DFT results

ordered InP₀.₅As₀.₅ (P4̄m2, no. 115), under 1 GPa by GGA-PBE (remark: without LO-TO splitting) → highest Γ-point phonon frequency 286 cm-1
ZnBaF₂Cl₂ (R3̄m, no. 166) by PET-MAD-S 1.6+D3(BJ) (machine-learned potential) (remark: without LO-TO splitting) → highest Γ-point phonon frequency 442 cm-1
Nb6CN2 (P312) by SevenNet-0 (machine-learned potential) (remark: without LO-TO splitting) → highest Γ-point phonon frequency 551 cm-1
ordered Cd₀.₅Zn₀.₅Se (R3m, no. 160) by PET-MAD-S 1.6+D3(BJ) (machine-learned potential) (remark: without LO-TO splitting) → highest Γ-point phonon frequency 232 cm-1
ScLaO₃ (P3m1, no. 156) by SevenNet-0 (machine-learned potential) (remark: without LO-TO splitting) → highest Γ-point phonon frequency 589 cm-1
SnInTe₂ (P4/mmm, no. 123), (001) plane strained biaxially by +0.5% by MACE-MPA-0 (machine-learned potential) (remark: without LO-TO splitting) → highest Γ-point phonon frequency 81 cm-1
VTaLi₂S₆ (R3, no. 146) by PET-OMAD-S (machine-learned potential) (remark: without LO-TO splitting) → highest Γ-point phonon frequency 440 cm-1
SnSi11 (P3m1) by SevenNet-l3i5 (machine-learned potential) (remark: without LO-TO splitting) → highest Γ-point phonon frequency 432 cm-1
TaAsBr, two-dimensional (2D) nanosheet by MACE-MPA-0 (machine-learned potential) (remark: without LO-TO splitting) → highest Γ-point phonon frequency 181 cm-1
ordered Cd₀.₅Hg₀.₅S (R3m, no. 160), [112̄0] axis strained uniaxially by -0.5% by WC (remark: without LO-TO splitting) → highest Γ-point phonon frequency 311 cm-1
NaLaTi2O6 (Amm2) by SevenNet-0+D3(BJ) (machine-learned potential) (remark: without LO-TO splitting) → highest Γ-point phonon frequency 752 cm-1
VZrSe₄ (Pc, no. 7) by SevenNet-l3i5 (machine-learned potential) (remark: doubtful: it relaxed to a cell whose proportions differ from the given one's by over 8%; without LO-TO splitting) → highest Γ-point phonon frequency 225 cm-1
CsNaCl2 (R-3m) by GGA-PBE (remark: without LO-TO splitting) → highest Γ-point phonon frequency 154 cm-1
BiSbTe₃, two-dimensional (2D) nanosheet, biaxial in-plane strain ε = -1% by GGA-PBEsol (remark: without LO-TO splitting) → highest Γ-point phonon frequency 175 cm-1
NiW₂ (Fm3̄m, no. 225) by EAM (force field) (remark: without LO-TO splitting) → highest Γ-point phonon frequency 250 cm-1
WSSe, two-dimensional (2D) nanosheet, biaxial in-plane strain ε = -1% by PET-OMat-S (machine-learned potential) (remark: without LO-TO splitting) → highest Γ-point phonon frequency 413 cm-1